Calculated properties

InGaZnO4 quenched into the amorphous state at 3 K ps⁻¹, O atom (neighbours Ga at 1.87 Å (which has 4 O), Zn at 1.99 Å (5 O), In at 2.22 Å (6 O), In at 2.29 Å (6 O)), defect-free, quenched sample 8, 1 eV broadening, energy scale calibrated to ZnO's measured peak / r2SCAN with half a core hole (remark: not checked against measurements; a learned potential made the glass) / maximum cross-section σ_max of the 1st of 2 O K-edge absorption peaks: 1.36 Mb / cross section at the 2nd of 2 maxima in the O K-edge NEXAFS: 0.50 Mb